Compound & Case & Functional & Remark & Log10 of the reaction probability per collision from the gas (300 °C, if the layer doesn't block it) \\
\hline
N$_{2}$H$_{4}$* decomposition to 2 NH$_{2}$* on the (111) surface of iridium already carrying 1.9 cyclopentadienyl (Cp) groups per square nanometer & surface cell area 1.61 nm² & harmonic transition-state theory on optB88-vdW//rev-vdW-DF2 & the same calculation in rev-vdW-DF2 missed its lab check on clean surfaces' barriers; the layer has a lower arrangement that the search missed; any barrier to entering the layer is left out & 0.0 \\
the reaction (CH3)2NNH2* → N(CH3)2* + NH2* on Mo(110) precovered with 1.8 CH2CHCHCH2 per nm² & 1.12 nm² cell & harmonic transition-state theory on rev-vdW-DF2 & this method missed its lab check on clean surfaces' barriers; the layer has a lower arrangement that the search missed; any barrier to entering the layer is left out; may be too fast, as any rise to the separated fragments isn't counted & 0.0 \\
HI* → H* + I* on CH$_{3}$-precovered Ru(0001) (6.9 CH$_{3}$/nm²) & surface cell area 1.02 nm² & harmonic transition-state theory on optB88-vdW//rev-vdW-DF2 & the same calculation in rev-vdW-DF2 missed its lab check on clean surfaces' barriers; the saddle has no imaginary mode on a rigid slab; any barrier to entering the layer is left out; the saddle is mainly another motion than the bond's breaking & -2.3 \\
HCOOH(a) → COOH(a) + H(a) on Rh(211) precovered with 1.7 hexafluoroacetylacetonato ligands/nm² & 1.78 nm² cell, hfac: hexafluoroacetylacetonate & harmonic transition-state theory on optB88-vdW//rev-vdW-DF2 & the same calculation in rev-vdW-DF2 missed its lab check on clean surfaces' barriers; the layer has a lower arrangement that the search missed; the search may have missed a lower arrangement of the layer; any barrier to entering the layer is left out; the saddle is mainly another motion than the bond's breaking & 0.0 \\